Calculations on the (010) surface of ordered Na0.5Li0.5S in C2/m (thickness t = 4.6 Å) with DFT-PBE yield an EA of 3.29 eV.
With DFT-PBE, we obtain for the (100) surface of GeO4Ti in P-42_1m (thickness t = 9.1 Å) an EA of 5.76 eV.